Calculated properties

Compound; Space group; Case; Method; Result
Ca₂Au₅Zn₅; Pmmm; -; the Boltzmann equation for a metal (r²SCAN, scaled by Ziman's formula, with PBEsol's spin-orbit correction); phonon-limited resistivity at 77 K from the Ziman formula (r2SCAN, including any spin-orbit correction) 4.74 uOhm cm
In₂PN; I-42d; -; HSEsol; computed E_g 0.68 eV
K₂HfO₃; Cmcm; -; r²SCAN0, of the electrons alone, at long wavelengths; "double refraction 0.081; refractive index 1.641"
Na₂InAlGe₄; Cc; -; DFT-HSE06; computed E_g (direct) 1.18 eV
Zn3WO6; Pa-3; temperature: 300; Boltzmann equation in PET-OMat, on a structure that the potential relaxed and DFT didn't; "relative coherence contribution to the lattice thermal conductivity at 300 K (BTE, machine-learned potential) 25.50 %; four-phonon scattering fraction for heat-carrying phonons at 300 K (BTE, MLIP) 5.7 %; phonon mean-free-path at a normalised accumulated thermal conductivity of 0.5 at 300 K (Peierls–Boltzmann equation, ML interatomic potential) 43.9 nm; lattice thermal conductivity along the a axis at 300 K from the Boltzmann transport equation with a machine learning interatomic potential 2.26 W m⁻¹ K⁻¹; lattice thermal conductivity κ_b at 300 K from BTE calculations with an ML potential 2.26 W m⁻¹ K⁻¹; MLIP-based BTE lattice thermal conductivity along c at 300 K 2.26 W m⁻¹ K⁻¹"
AuSn₂; P-3m1; -; r²SCAN+rVV10; bulk modulus K 64 GPa
NaLiCa₄Sb₂O₂; P-4m2; -; DFT-HSE06; "valence-band N_v*K* at the HSE06 level 2.4; minimum effective mass of holes over all directions at the HSE06 level 0.21 m0; m_h* in the heaviest direction (HSE06) 8.38 m0; minimum vertical separation between the two highest valence bands near the VBM (HSE06) 0.33 eV; assured N_v*K* for holes (HSE06) 2.4; assured DOS mass m_d* for holes from HSE06 0.55 m0"
Fe₈O₉; P-1; -; harmonic phonons (r²SCAN+U, with PBEsol+U's Born charges); "1D u_rms(Fe) at 298 K (r2SCAN+U) 0.075 Å; r2SCAN+U iron phonon band center 206 cm-1"
Na₂TiOS₂; P2₁/c; -; r²SCAN+rVV10; magnetization M 0.00 μB per atom
MnV₅Cl₁₂(0001) surface; P-3m1; -; r²SCAN+U+rVV10; surface formation energy 0.73 J/m^2
Al₃BS₆; P2₁/c; -; DFT-r2SCAN; computed E_g 3.22 eV
Pr(SH)2Br; P21/m; -; full matrix elements in PBEsol, on HSE06's bands; μ_e from full e–ph matrix elements 32 cm²/Vs
Li2CaB3; Cmcm; -; rev-vdW-DF2; magnetization M 0.00 μB per atom
GaAl6Sb7; P63; -; DFT-r2SCAN; "D_calc 4.38 g/cm^3; energy relative to competing phases 10 meV atom⁻¹; cohesion energy 3.27 eV/atom"
Cu₂InSeS₂; Cc; -; DFT-r2SCAN; "D_calc 5.11 g/cm^3; energy relative to competing phases 3 meV atom⁻¹; cohesion energy 3.61 eV/atom; N(E_F) 0.51 per eV per atom"
SiB₄CP₄; R3m; -; DFT-r2SCAN; atomic volume 11.5 Å3/atom